Simulation summary

With r2SCAN, we obtain for Ba6Ag5 [No. 71] a Ba–Ag nearest-neighbor distance of 3.50 Å.
With r2SCAN, we obtain for Ba2Zn3Si4 [No. 12] an absorption cross section per unit volume of a small sphere in water from 400 to 700 nm of 12 μm²/μm³ and an absorption cross section per unit volume of a small sphere in water from 700 to 1350 nm of 5.1 μm²/μm³.
With r2SCAN+U, we obtain for alpha-sodium ferrite [No. 166] a V_zz at the O nucleus of -1.02 ×10²¹ V/m², an EFG asymmetry (O) of 0.00, an O NQCC (absolute value) of 0.630 MHz and a highest-frequency O NQR line of 0.189 MHz.
Calculations on Fe3SnGe2 [No. 191] with r2SCAN yield a N(E_F) with SOC of 0.37 per eV per atom.
Calculations on K2UZr2Se6 [No. 12] with r2SCAN+rVV10 yield a magnetization M of 0.0 μ_B/atom.
With r2SCAN, we obtain for Mo3Cr5 [Cmmm] a real part ε_1 of the complex permittivity for 633 nm light of 14 and an imaginary part of the dielectric constant at a wavelength of 633 nm of 35.
Calculations on Zr2MoIn [P4/mmm] with r2SCAN yield a g(E_F) of 0.55 per eV per atom.
With r2SCAN, we obtain for Sr2AgIrO6 [P-1] a CBM effective mass of 3.10 m₀.
Calculations on ScPdCu [Cmcm] with r2SCAN yield a ρλ figure of merit along the worst transport axis of 13.5 ×10⁻¹⁶ Ω m².
With r2SCAN, we obtain for AgAl2O2(PO4) [C2/c] a P–O nearest-neighbor distance of 1.52 Å, an Al–O nearest-neighbor distance of 1.77 Å and an Ag–O nearest-neighbor distance of 2.42 Å.
Calculations on YbRhIn5 [No. 123] with r2SCAN yield a mean Bader charge on ytterbium atoms of 1.27 e, a mean Bader charge on rhodium atoms of -1.00 e and a mean Bader charge on indium atoms of -0.05 e.
With r2SCAN, we obtain for SrZn5 [No. 62] a first-neighbor distance r(Zn–Zn) of 2.53 Å and a Sr–Zn nearest-neighbor distance of 3.28 Å.
Calculations on Zr5Pb3S [No. 193] with r2SCAN yield an absorption cross section per unit volume of a small sphere in water from 400 to 700 nm of 13 μm²/μm³ and an absorption cross section per unit volume of a small sphere in water from 700 to 1350 nm of 5.4 μm²/μm³.
With r2SCAN, we obtain for Ba4TiRu3O12 [R-3m] a VB1–VB2 splitting in the spin channel of the VBM of 0.06 eV.
With r2SCAN, we obtain for NbFe3B2 [No. 65] a real part ε_1 of the complex permittivity for 633 nm light of 1.6 and an imaginary part of the dielectric constant at a wavelength of 633 nm of 22.
Calculations on Ag5Zn2Al5 [No. 12] with r2SCAN yield an absorption cross section per unit volume of a small sphere in water from 400 to 700 nm of 8.0 μm²/μm³ and an absorption cross section per unit volume of a small sphere in water from 700 to 1350 nm of 2.0 μm²/μm³.